formula & symmetry & system & theory & remark & result \\
\hline
freestanding Hf0.5Zr0.5O2 membrane with (111) faces and 5 cation layers, derived from the polar oIII polymorph (Pca2_1) & - & P ∥ c, alt. Hf/Zr planes, F⁻ ads. on (+) face, O swapped for F on (−) face, 2 each per 45 Å² & r2SCAN+rVV10 & not checked against measurements; it may have no barrier to the lower form; only metastable & average bond length in cation layer 1 from the positive polar surface 2.110 Å; average bond length in cation layer 2 from the positive polar surface 2.152 Å; average bond length in cation layer 3 from the positive polar surface 2.156 Å; average bond length in cation layer 4 from the positive polar surface 2.137 Å; average bond length in cation layer 5 from the positive polar surface 2.103 Å \\
tetragonal ZrO2 in P42/nmc with La at 12.5% and Ti at 6.25% of the cation sites and O vacancies at 3.12% of the O sites for charge neutrality & - & cell and ions relaxed to zero stress, single Zr26La4Ti2O62 SQS cell & r2SCAN+rVV10 & this method missed its lab check; the tetragonal cell is distorted, and is tetragonal only on average & one third of the trace of the static dielectric tensor at fixed strain 35.4; lowest principal static κ at fixed strain 29.6; intermediate principal clamped static permittivity ε^S 33.2; maximum principal static dielectric constant, strain-clamped 43.3 \\
H2 adsorbed on Mo(110) precovered with 2.7 CH2CHCH2 per nm² & - & 1.12 nm² cell & r2SCAN+rVV10//rev-vdW-DF2 & the same calculation in rev-vdW-DF2 missed its lab check on clean surfaces & E_ads (negative if bound) -0.52 eV \\
amorphous Si36F8O68 representing fluorosilicate glass (SiOF) with 7 at.% F & - & one Ne atom, at rest in the deepest energy well of a single cell, centered 2.93 Å from the closest atom of the undisturbed matrix, with a closest contact of 2.94 Å between Ne and O & r2SCAN+rVV10 & the glass is a bond-switching model & net Bader charge of the neon atom -0.02 e; maximum host-atom displacement 0.01 Å; deformation energy of the glass 0.00 eV \\
NiSi2 & - & (110) face, fluorite structure, unreconstructed, stoichiometric, vicinal to (111), terraces terminated by a complete Si-Ni-Si trilayer, most stable edge termination in PBEsol at mid-range chemical potentials, lowest-coordinated atom 6-fold Ni & PBEsol & not checked against measurements & surface energy 1.32 J m⁻² \\
amorphous InGaO_x (In/Ga = 1/5) & - & In atom (neighbours O at 2.08, 2.11, 2.15, 2.19 and 2.44 Å; nearest metal Ga at 3.15 Å; 4.59 Å from the defect) at an O vacancy (charge +1; the missing O was bonded to 4 Ga; nearest metals Ga at 1.9 Å, Ga at 2.1 Å, Ga at 2.4 Å, Ga at 2.4 Å and Ga at 3.2 Å) & LAK on r2SCAN geometries & not checked against measurements; a learned potential made the glass; the isotropic part lacks core polarization; this form is never the stable one in HSE06 & A_iso(¹¹⁵In) 206 MHz; smallest-magnitude eigenvalue of the In-115 hyperfine matrix 202 MHz; ¹¹⁵In hyperfine coupling tensor principal component (intermediate in magnitude) 202 MHz; ¹¹⁵In hyperfine coupling tensor principal component (largest in magnitude) 215 MHz \\
Hf-doped wurtzite AlN with Hf on 6.25% of cation sites and charge-compensating vacancies on 2.08% of cation sites & - & (0001) film, ε_xx = ε_yy = +1%, single SQS cell (Al44Hf3N48), single ferroelectric domain & r2SCAN+rVV10 & this method missed its lab check & d33,eff of a clamped film along the film normal 6.57 pm/V \\
gaseous CH3CHCHCCH & - & 10 Pa in a N2 background of 100 Pa & unimolecular rate theory on CCSD(T)//PBE0-D3(BJ) & the same calculation in ωB97M-V missed its lab check on main-group rates; faster routes may be missing & log10 of the upper-bound overall first-order rate of one-step unimolecular decomposition in s⁻¹ at 100 °C -32.5; log10 of the upper-bound overall first-order rate of one-step unimolecular decomposition in s⁻¹ at 200 °C -22.1; log10 of the upper-bound overall first-order rate of one-step unimolecular decomposition in s⁻¹ at 300 °C -15.3; log10 of the upper-bound overall first-order rate of one-step unimolecular decomposition in s⁻¹ at 400 °C -10.5; lower bound on the temperature at which the total one-step unimolecular decomposition rate reaches 0.01 s⁻¹ 700 °C \\
Ta & Im-3m & suspended (100)-oriented film, 2.98 nm in thickness,, 18-atomic-layer-thick film & PBEsol on rescaled r2SCAN geometries & this method missed its lab check on elements' work functions & workfunction ϕ 3.90 eV \\
gas-phase reaction ZrCl → Zr + Cl & - & - & CCSD(T)//PBE0-D3(BJ) & not checked against measurements; spin-orbit coupling is treated only roughly; a ground state's spin is unsure & BDE at 298 K 433.9 kJ mol⁻¹ \\
bixbyite In2O3 & Ia-3 & Mn on In's site, on the 24d site with 6 O neighbours at a mean 2.19 Å, in the growth that favours it most, with chemical potentials relative to the elements of -2.98 eV for Mn and -2.22 eV for In & r2SCAN with HSE06 band edges & not checked against measurements & formation energy (charge +2, Fermi level at VBM) -2.13 eV \\
the gas-phase ion-pair formation e⁻ + TMDSO → (CH3)2SiHOSi(CH3)2⁺ + H⁻ + e⁻ & - & parent molecule: 1,1,3,3-tetramethyldisiloxane & r2SCAN-D4//ωB97X-D3(BJ) & not checked against measurements & thermochemical onset at 0 K 9.07 eV \\
dissociation of cyclo[CCH2CHCHCHCHCHCH]* into cyclo[CCH2CCHCHCHCHCH]* and H* on the Si-terminated PtSi(011) surface (axes b < a < c) & - & - & optB88-vdW//rev-vdW-DF2 & not checked against measurements & ΔE_r (each adsorbed species calculated separately) 0.35 eV \\
Si(001)–SiO2 interface model 2 & - & O atom (bonded to 2 Si at 1.61 to 1.62 Å with an angle of 135°; 3.0 Å from the defect's centre; 3.1 Å into the amorphous SiO2 from the interface) at an O vacancy with added 2 F (charge 0; 0.4 Å into the amorphous SiO2 from the interface) in a stack & HSE06 & one small model of the interface & IAO atomic charge of oxygen in the electronic ground state -0.92 e \\
acid hydrolysis of the Sn–O bond in the SnO2 cluster model Sn(OH)3-OSn(OH)3 by aqueous H3O⁺ & - & hydrolysis reaction, 3 additional explicit waters, etchant concentration 1 mol/L & PBE0-D3(BJ)/SMD//B3LYP-D4 & this method missed its lab check; the metal has fewer neighbors than in many solids, so may react far more easily than its film; the metal may hold too few waters; ωB97M-V's barriers on metals are below measured ones; forms with a further bridge, which can be much lower, were left out & Gibbs free energy barrier at 25 °C (largest rise from the reactants or any preceding minimum) 43.3 kJ mol⁻¹; log10 k (Eyring, per bond, k in s⁻¹, 25 °C, 1 M etchant) 5.2 \\
Cu2O(100) with 5.6 bridging OH per nm² (a model of copper's native oxide) & - & reaction Ru(C6H6)(chd) → C12H13Ru* + H* (by C-H scission, and then H2O leaves to the gas, taking the surface's OH with it; Ru(C6H6)(chd) = (benzene)(1,3-cyclohexadiene)ruthenium), 1.43 nm² cell & r2SCAN+rVV10 & - & net Bader charge of the reacting Cu atom at the TS 0.55 e; net Bader charge of the reacting O atom at the TS -1.17 e; net Bader charge of the reacting C atom at the TS -0.33 e; net Bader charge of the reacting H atom at the TS 0.36 e \\
amorphous SiO2 with 4.1×10¹⁴ OH/cm² & - & reaction O-H* + RuCpEt(CO)2 → O-RuEt(CO)2* + CpH (RuCpEt(CO)2 = dicarbonyl(cyclopentadienyl)(ethyl)ruthenium) at a full inhibitor layer of (dimethylamino)trimethylsilane (bound by SiMe3(NMe2) + H* → SiC3H9* + C2H7N; 2.8 per nm²), A = 1.45 nm², P = 10 Pa & transition-state theory on HSE06-D3(BJ)//r2SCAN+rVV10 & not checked against measurements; a higher saddle may lie on the way; an unconfirmed saddle; one patch of a glass that a learned potential made; the separated products may be too high; the slab has a lower form; with estimated vibrations & log10 of the net rate per site in s⁻¹ at 150 °C, for this reaction in the absence of competing ones -35.0; log10 of the net rate per site in s⁻¹ at 250 °C, for this reaction in the absence of competing ones -28.7; log10 of the net rate per site in s⁻¹ at 350 °C, for this reaction in the absence of competing ones -24.4 \\
InGaZnO4 (R3m) with Sn on 25% of the In sites (3.1×10²¹ cm⁻³) & - & crystal with Ga and Zn in separate layers, periodic array of neutral dopants, at the undoped r2SCAN lattice, no spin-orbit coupling & HSE06 on r2SCAN geometries & this method missed its lab check & m_opt,∥c (undoped host, RBA, matched electron concentration) 1.05 m0; optical effective mass normal to c of the undoped host at the same electron density in the rigid-band approximation 0.532 m0 \\
β-Si3N4(0001) with 6.0 OH/nm² and 6.0 NH/nm² & - & bis(acetylacetonato)dicarbonylruthenium adsorbed, 1.50 nm² surface unit cell & r2SCAN+rVV10 & the slab has a lower form & Δμ_z of the cell on adsorption, with z along the outward normal and positive meaning positive end outward 0.74 e Å; ΔE_ZPE of adsorption 0.03 eV; entropy change on adsorption (harmonic approximation, 250 °C, 1 bar) -225 J/(mol K) \\
bare Ru(0001) & - & dichlorobis(cyclopentadienyl)hafnium adsorbed on a full inhibitor layer of butanethiol (bound by BuSH → C4H9S* + ½ H2; 5.7 per nm²), less one molecule per cell,, 1.57 nm² cell & transition-state theory on rev-vdW-DF2//r2SCAN+rVV10 & not checked against measurements; with estimated vibrations & log10 of the rate constant for non-dissociative desorption in s⁻¹ at 150 °C 12.5 \\
O interstitial in amorphous Ga-Zn-O (Ga:Zn = 1:1) & - & at a site where it rests at charge 0 as a peroxide ion, with O bonded to Zn at 2.02 Å, Ga at 2.04 Å, Zn at 2.25 Å, and O bonded to Zn at 1.99 Å, Zn at 2.02 Å, Fermi level at the conduction band minimum, against ½O2 & HSE06 (relaxed in HSE06) & a learned potential made the glass; not checked against measurements, and a related check on crystals missed; one site in one model & defect formation energy E^f[X^q] for q = 0 0.95 eV; defect formation energy E^f[X^q] for q = -1 -0.15 eV; defect formation energy E^f[X^q] for q = -2 -2.01 eV \\
anatase TiO2 & - & N-for-O substitution, charge +2, spin 1/2, about Cs symmetry, nucleus: Ti with 5 O at 1.84 to 1.96 Å and 1 N at 2.08 Å, 2.08 Å from the atom with the most spin & HSE06 & this charge is never the stable one & ⁴⁷Ti principal hyperfine coupling constant (smallest in magnitude) 2.21 MHz; ⁴⁷Ti principal hyperfine coupling constant (intermediate in magnitude) 2.25 MHz; ⁴⁷Ti hyperfine matrix eigenvalue with the largest absolute value 2.85 MHz; core-polarization (CP) term of the ⁴⁷Ti contact hyperfine interaction -0.59 MHz \\
an isolated pair of neutral H and Pt atoms & - & lowest electronic state found, relative to the separate atoms & scalar-relativistic Hartree-Fock & not checked against measurements; lacks spin-orbit coupling, which matters here & E_int at R = 0.45 Å 182.1 eV; E_int at R = 0.5 Å 132.6 eV; E_int at R = 0.6 Å 72.14 eV; E_int at R = 0.7 Å 40.16 eV; E_int at R = 0.8 Å 22.35 eV; E_int at R = 0.9 Å 12.02 eV \\
gas-phase dissociative ionization e⁻ + AlMe2(NHMe) → AlMe(NHMe) + CH3⁺ + 2 e⁻ & - & - & PBE0-D3(BJ)//ωB97X-D3(BJ) & not checked against measurements & thermochemical onset at 0 K 13.41 eV \\